Simulation summary

Calculations on an adlayer of CHC on Al-terminated D023-ZrAl$_{3}$(110) (1.47 nm² surface supercell) with rev-vdW-DF2 (remark: not checked against measurements; the surface itself rearranges; may be far too high, as forms that rebuild the surface were set aside) yield a mean reaction energy per adsorbate for forming the adlayer from CH$_{4}$(g) and H$_{2}$(g), at 12.2 nm⁻² of 3.69 eV.
With optB88-vdW//rev-vdW-DF2, we obtain for an adlayer of CoCp on Co/Si-terminated CoSi2(110) (1.62 nm² surface supercell) (remark: not checked against measurements) a mean energy of formation per adsorbate from Co(s), CH$_{4}$(g) and H$_{2}$(g) at 0.6 per nm² of 4.24 eV, a mean energy of formation per adsorbate from Co(s), CH$_{4}$(g) and H$_{2}$(g) at 1.2 per nm² of 4.22 eV, a mean energy of formation per adsorbate from Co(s), CH$_{4}$(g) and H$_{2}$(g) at 1.9 per nm² of 4.23 eV, a mean energy of formation per adsorbate from Co(s), CH$_{4}$(g) and H$_{2}$(g) at 2.5 per nm² of 4.21 eV, a mean energy of formation per adsorbate from Co(s), CH$_{4}$(g) and H$_{2}$(g) at 3.1 per nm² of 4.64 eV and a mean energy of formation per adsorbate from Co(s), CH$_{4}$(g) and H$_{2}$(g) at 3.7 per nm² of 4.88 eV.
With r2SCAN+rVV10//rev-vdW-DF2, we obtain for an adlayer of atomic O on Al/Cu-terminated θ-CuAl$_{2}$(101) (1.41 nm² surface supercell) (remark: not checked against measurements) an E$_{f}$ per adsorbate at 0.7 nm⁻² (average, referenced to O$_{2}$(g)) of -4.21 eV.
Calculations on layer of N adatoms on the (100) surface of Ir (1.19 nm² surface supercell) with RPBE//rev-vdW-DF2 (remark: the surface itself rearranges) yield an E$_{f}$ per adsorbate at 8.4 nm⁻² (average, referenced to N$_{2}$(g)) of 0.39 eV, an E$_{f}$ per adsorbate at 10.1 nm⁻² (average, referenced to N$_{2}$(g)) of 0.53 eV, an E$_{f}$ per adsorbate at 11.8 nm⁻² (average, referenced to N$_{2}$(g)) of 0.66 eV and an E$_{f}$ per adsorbate at 13.4 nm⁻² (average, referenced to N$_{2}$(g)) of 0.74 eV.
Calculations on layer of Cl adatoms on the (100) surface of Rh (1.16 nm² surface supercell) with rev-vdW-DF2 (remark: lies above a mixture of thinner and denser layers in rev-vdW-DF2) yield an E$_{f}$ per adsorbate at 11.2 nm⁻² (average, referenced to Cl$_{2}$(g)) of -1.53 eV.
With rev-vdW-DF2, we obtain for Cp-covered Al-terminated NiAl(100) (1.49 nm² surface supercell) (remark: not checked against measurements; a forced packing, past saturation) a mean reaction energy per adsorbate for forming the adlayer from CH$_{4}$(g) and H$_{2}$(g), at 5.4 nm⁻² of 5.30 eV.
With RPBE//rev-vdW-DF2, we obtain for an adlayer of atomic F on Al-terminated Ni2Al3(10-11) (1.21 nm² cell) (remark: not checked against measurements) an E$_{f}$ per adsorbate at 0.8 nm⁻² (average, referenced to F$_{2}$(g)) of -4.60 eV and an E$_{f}$ per adsorbate at 4.1 nm⁻² (average, referenced to F$_{2}$(g)) of -4.46 eV.
With RPBE//rev-vdW-DF2, we obtain for an adlayer of atomic Si on Al/Cu-terminated η2-CuAl(001) (axes b < c < a) (1.23 nm² surface supercell) (remark: not checked against measurements) a mean reaction energy per adsorbate for forming the adlayer from SiH$_{4}$(g) and H$_{2}$(g), at 0.8 nm⁻² of -0.25 eV, a mean reaction energy per adsorbate for forming the adlayer from SiH$_{4}$(g) and H$_{2}$(g), at 2.4 nm⁻² of -0.11 eV, a mean reaction energy per adsorbate for forming the adlayer from SiH$_{4}$(g) and H$_{2}$(g), at 4.1 nm⁻² of -0.04 eV, a mean reaction energy per adsorbate for forming the adlayer from SiH$_{4}$(g) and H$_{2}$(g), at 10.6 nm⁻² of 0.16 eV, a mean reaction energy per adsorbate for forming the adlayer from SiH$_{4}$(g) and H$_{2}$(g), at 12.2 nm⁻² of 0.16 eV and a mean reaction energy per adsorbate for forming the adlayer from SiH$_{4}$(g) and H$_{2}$(g), at 14.6 nm⁻² of 0.20 eV.